Q: What does r²SCAN give for a neutral oxygen monovacancy (V_O) (next to 2 Ge and 1 Si) in Ge1 O4 Si1 [I41md] (supercell size: 48 atoms)?
A: The mean outward shift of the defect site's first shell of neighbours is -0.139 Å and the largest shift of a host atom is 0.474 Å.